Simulation summary

| formula | symmetry | system | method | remark | result |
|---|---|---|---|---|---|
| LaCuAl3 | - | thin (100)-oriented layer, t ≈ 8 Å, outermost Cu atoms replaced with Ni | GGA-PBEsol | - | work function 3.9 eV |
| Sb2Se3 | Pnma | atomically thin sheet, 2-layer | PET-OMAD-S+D3(BJ) (machine-learned potential) | - | cleavage energy 0.8 J/m2 |
| Si2CGe | R3m | N substituting for C (site 2 of 2), 1 in 8 | GFN1-xTB (tight binding) | - | density of states within about 0.4 eV of the Fermi level 0.166 states/eV per atom |
| HfGa | P-6m2 | (11-20) surface, 9.4 Å film | GGA-PBE | - | mean distance to the nearest neighbour 2.840 Å; distance between the film's outermost nuclei 7.652 Å; shortest distance between two atoms 2.792 Å |
| MgBe3O4 | Cm | - | r²SCAN | doubtful: it includes the strain energy of another functional's geometry | energy of mixing from BeO and MgO in the P63mc structure 138.1 meV/atom |
| Ag5O6I | R-3c | Hg substituting for Ag (9-fold site), 1 in 10 | PBE+D4 | doubtful: it includes the strain energy of another functional's geometry | substitution energy -0.3 eV |
| Pb5S3Se2 | C2/m | neutral Pb vacancy (site 2 of 3), 30-atom supercell, elemental reference states | LDA | doubtful: it includes the strain energy of another functional's geometry | defect formation energy 2.5 eV |
| AlHfN2F | P-6m2 | Zn atom occupying an Al lattice site, dopant: Zn, 16.7% | GGA-PBE | - | lattice constant a 3.354 Å; lattice constant c 6.129 Å; mean distance from the doped site to its 5 nearest neighbours 2.117 Å; change in volume per atom 1.299 % |
| GaGeTe | - | neutral Ga vacancy in a sheet, 24-atom cell, from the pure elements | RPBE | doubtful: it includes the strain energy of another functional's geometry | defect formation energy 1.7 eV |
| In4P3As | P1 | Sn atom occupying an In lattice site (site 1 of 4), 1 in every 16 substituted | LDA | doubtful: it includes the strain energy of another functional's geometry | substitution energy 1.0 eV |
| Sc2SeTe2 | P-6m2 | neutral Se-on-Te antisite, 35-atom cell | GGA-PBE | doubtful | density of states within about 0.4 eV of the Fermi level 0.118 states/eV per atom |
| TiS2 | P-3m1 | sheet, 1 layer | GGA-PBE | doubtful | work function 5.7 eV |